Calculated properties

[r²SCAN] AgAl8 (I4/mmm): interband ε2 (3 eV) = 9.5, interband ε2 (5 eV) = 1.9